DFT results

Task: estimate the BLYP result for CsInBiH (space group P3m1) (+1% biaxial strain in the (0001) plane).
Answer: energy difference ΔE with respect to the unstrained lattice 0.946 meV per atom and average of the two in-plane principal stresses (tension taken as positive) 0.402 GPa

Q: What does rSCAN give for L12 ScIr3 (space group Pm-3m)?
A: The mean atomic volume is 15.1 Å³/atom.

Task: estimate the MACE-MPA-0 (machine-learned potential) result for KLaIn2Cl6 (space group R3).
Answer: lowest optical-branch frequency at the BZ center (negative for an imaginary mode) 24.67 cm-1

Task: estimate the r2SCAN result for Ge5SSe3Te (space group R3m).
Answer: mean atomic volume 23.9 Å³/atom

Q: What does rigid-ion Morse (force field) give for normal spinel magnesium aluminium oxide ((110) plane strained biaxially by -1.5%)?
A: The energy difference ΔE with respect to the unstrained lattice is 4.860 meV per atom and the average of the two in-plane principal stresses (tension taken as positive) is -5.513 GPa.

Task: estimate the HSE06 result for ScMn2Ga4 (space group I4/mmm) (remark: doubtful).
Answer: Voigt–Reuss–Hill shear modulus 43.50 GPa, modulus of elasticity (Hill average) 108.0 GPa, elastic stiffness constant C11 144.6 GPa, elastic stiffness constant C12 66.96 GPa, elastic stiffness constant C13 26.41 GPa and elastic stiffness constant C33 113.2 GPa

Task: estimate the MACE-MPA-0 (machine-learned potential) result for SrOs2O6 (space group P63/mcm).
Answer: mean atomic volume 14.8 Å³/atom

Q: What does HSE06 give for SnWS4 (space group R3m)?
A: The calculated bandgap is 0.49 eV.

Task: estimate the PBEsol result for ScTa2In4 (space group I4/mmm) (remark: without LO-TO splitting).
Answer: highest-frequency Γ mode without LO–TO splitting 208 cm-1

Task: estimate the SevenNet-0 (machine-learned potential) result for Ru3NiSi4 (space group R3).
Answer: Voigt–Reuss–Hill shear modulus 40.69 GPa, modulus of elasticity (Hill average) 114.1 GPa, elastic stiffness constant C11 276.6 GPa, elastic stiffness constant C12 173.8 GPa, elastic stiffness constant C13 149.1 GPa and elastic stiffness constant C33 249.8 GPa

Task: estimate the MS-PBEl result for Nb2Co2SiGe (space group P-4m2) (+1.2% uniaxial deformation along [001]).
Answer: mean atomic volume 14.9 Å³/atom

Q: What does GW (G0W0 from r2SCAN) give for CaGe4O9 (space group C2)?
A: The calculated bandgap is 5.79 eV.